1. RbMoO3(IO3) (space group Pna21), Ta on Mo's site: DD-RSH-CAM E(+/0) - E_VBM 1.84 eV, E_CBM - E(+/0) 3.28 eV, E(0/-) - E_VBM 2.49 eV, E_CBM - E(0/-) 2.64 eV
2. rhombohedral niobium disulfide(0001) (space group R-3m, no. 166), S-terminated, with Nb beneath: r2SCAN+rVV10 perpendicular relaxation of the outermost sulfur atoms away from the slab's central plane 0.00 Å
3. hexagonal calcium rhodium boride CaRh3B2(0001) (space group P6/mmm, no. 191), terminated by a half layer of CaB2, with 3 Rh beneath: DFT (r2SCAN) perpendicular relaxation of the outermost calcium atoms away from the slab's central plane 0.22 Å, perpendicular relaxation of the outermost boron atoms away from the slab's central plane -0.26 Å
4. rhombohedral barium hexafluorostannate(01-12) (space group R-3, no. 148), F-terminated, with F beneath: DFT (r2SCAN) filled surface-state position with respect to the VB maximum 0.65 eV, mean in-plane tensile surface stress 0.5 N/m